Calculated properties

r2SCAN gives a neutral hydrogen interstitial defect in strontium disilicide (SrSi2) [R-3m] (24-site supercell, μ_Si at the Si-rich limit) a formation energy of 0.12 eV.
r2SCAN predicts that a neutral Na interstitial in Na2RhF6 [P-31m] (27-atom cell, from the pure elements) (remark: doubtful) has a formation energy of -4.19 eV.
HSE06 gives a neutral oxygen vacancy defect in InCu6O8Cl [Fm-3m] (relative to the pure elements, supercell of 32 atoms) (remark: doubtful: it includes the strain energy of another functional's geometry) a formation energy of 1.39 eV.
PBEsol gives a neutral magnesium vacancy defect in MgK2Cl2I2 [I4/mmm] (relative to the pure elements, supercell of 35 atoms) a formation energy of 5.62 eV.
PBEsol predicts that a neutral carbon interstitial defect in Al2Ga4Ca3 [C2/m] (relative to the pure elements, supercell of 27 atoms) has a formation energy of 1.78 eV.
r2SCAN predicts that neutral antisite palladium on the scandium sublattice in PdPtSc2 [Fm-3m] (relative to the pure elements, supercell of 32 atoms) has a formation energy of 0.71 eV.
r2SCAN gives a neutral iron vacancy defect (site 4 of 5) in CoFe7 [Pmmm] (32-site supercell, μ_Co at the Co-rich limit) a formation energy of 2.29 eV.
mBEEF gives a neutral iridium vacancy defect (site 1 of 3) in ZnIr4La2Ge3 [P-4m2] (relative to the pure elements, supercell of 30 atoms) (remark: doubtful: it includes the strain energy of another functional's geometry) a formation energy of 1.71 eV.